Simulation summary

Compound; Space group; Method; ε(0); expt.
BaGe2O5; Cmce; DFT-r2SCAN; 14; -
ZrMoO5; C2/c; r2SCANh; 34; -
Ga2O7Ti2; P2_1/c, no. 14; r2SCANh; 10; -
HgMg2Te3; Cc, no. 9; HSEsol; 10; -
Sc2In4O9; P-3c1; r2SCANh; 14; -
ZrOTe; P4/nmm; DFT-HSE06; 17; -
Ca2Nb2O7; P-31m; DFT-r2SCAN; 6; Ca2Nb2O7 (P21): static permittivity = 45 (298 K, approximate, at 50 MHz)
orthorhombic O12Sc2W3; -; DFT-HSE06; 7; -